DFT results

reaction 1/2 [RhCl(PF3)2]2(g) + 4/3 Al(CH3)3(g) → RhAl(s) + 1/3 AlCl3(g) + 2 PF3(g) + 4 CH3(g); r2SCAN+rVV10//rev-vdW-DF2 (remark: this method missed its lab check, putting depositions too far uphill); electronic reaction energy: 4.75 eV; reaction free energy with each gas at 1 bar (200 °C): 1.23 eV; reaction free energy with each gas at 1 bar (300 °C): 0.60 eV; reaction free energy with each gas at 1 bar (400 °C): -0.02 eV
rutile-type TiO2–SnO2 superlattice with (001) interfaces, 1 and 1 cation planes in turn, stress-free, space group Cmm2, the ideal rutile cell's axes a ≤ b, single domain at 0 K and fixed strain; PBEsol (remark: the same calculation in r2SCAN+rVV10 missed its lab check; undoped rutile TiO2 comes out much too soft); lowest principal static permittivity: 19.5; middle principal static permittivity: 25.7; highest principal static permittivity: 42.4
the reaction CH3CH(CH3)CH3* → CH3CH(CH2)CH3* + H* on Al-terminated Al3Ti(110); rev-vdW-DF2; C-H distance in the transition state (breaking bond): 1.65 Å; magnitude of the transition state's imaginary frequency (rigid slab): 1181 cm-1; net Bader charge on the adsorbate in the transition state: -0.95 e; zero-point correction to the forward barrier: -0.18 eV
gaseous SnH(py), name: hydrido(pyridine)tin; ωB97M-V//ωB97X-D3(BJ) (remark: not checked against measurements); adiabatic ionization energy: 5.63 eV
orthorhombic HfO2 (hafnium oxide) (space group Pca21), H at an interstitial site, charge 0, spin 1/2, about C1 symmetry, nucleus: Hf with 7 O at 2.05 to 2.22 Å, 4.6 Å from the atom with the most spin; PBEsol on HSE06 geometries (remark: hardly checked against measurements for such a metal; this charge is never the stable one; the electron may be partly the host's own; the orbital term is left out, and may be large; the isotropic part lacks core polarization); isotropic ¹⁷⁷Hf hyperfine coupling a: 30.9 MHz; axial ¹⁷⁷Hf hyperfine coupling b (A∥ = a + 2b): 1.08 MHz
a-InGaZnO4, O atom (neighbours Ga at 1.89 Å (which has 4 O), In at 2.12 Å (6 O), Zn at 2.17 Å (4 O), In at 2.19 Å (5 O); 2.78 Å from the defect) at an O vacancy (charge 0; the missing O was bonded to 1 In, 1 Ga and 2 Zn; nearest metals In at 1.7 Å, Zn at 1.9 Å, Zn at 2.1 Å, Ga at 2.6 Å and In at 3.3 Å), 1 eV broadening, energy scale calibrated to ZnO's measured peak; r2SCAN with a full core hole (remark: not checked against measurements; a learned potential made the glass); peak cross-section of the O K-edge absorption (1st of 2 peaks): 1.38 Mb; peak cross-section of the O K-edge absorption (2nd of 2 peaks): 0.73 Mb
cubic Ir (iridium) (space group Fm-3m), F–vacancy complex, F next to 9 Ir, including the vacancy's formation, F taken from HF with release of H2; r²SCAN (remark: not checked against measurements); solution energy (without zero-point energy): 4.55 eV; solution energy (with zero-point energy): 4.47 eV
bare TiSi2 (C54) (001), reaction BuPO3H2 → C4H10O3P* + H* (by C-H scission; BuPO3H2 = butylphosphonic acid), 1.57 nm² cell; RPBE//r2SCAN+rVV10 (remark: r2SCAN+rVV10 missed its lab check on barriers; other bonds change too; the slab has a lower form); activation barrier (from the adsorbed state): 1.52 eV; transition-state energy (relative to the separated reactants): 0.51 eV